1. Al6As5Sb (space group #156): HSE06 calculated direct band gap 1.349 eV
2. ZrPtCoAl (space group #216): PBEsol (remark: not the ground state) V/N 15.2 Å³ per atom
3. AgIr2CuAl4 (space group #99): LDA density of states within about 0.2 eV of the Fermi energy 0.266 states/eV per atom
4. ordered Mg1.5Cd0.5Cu (space group #123): AM05 density of states within about 0.2 eV of the Fermi energy 0.287 states/eV per atom
5. NiPt3Al8 (space group #221): r²SCAN+rVV10 V/N 16.5 Å³ per atom
6. HfW2MoSi4 (space group Pm): r²SCAN+SOC density of states within about 0.2 eV of the Fermi energy 0.412 states/eV per atom
7. TiNbAl2 (space group #123): PET-OMat-S (machine-learned potential) polycrystalline shear modulus in the Voigt-Reuss-Hill approximation 64.60 GPa, VRH-averaged elastic modulus E 166.3 GPa, elastic stiffness coefficient c11 177.5 GPa, elastic stiffness coefficient c12 138.8 GPa, elastic stiffness coefficient c13 88.66 GPa, elastic stiffness coefficient c33 187.7 GPa
8. GeS2 (germanium disulphide) (space group #36): DD-RSH-CAM+SOC calculated E_g 1.52 eV; vs experiment: GeS2 (phase not stated): band gap 3.4 eV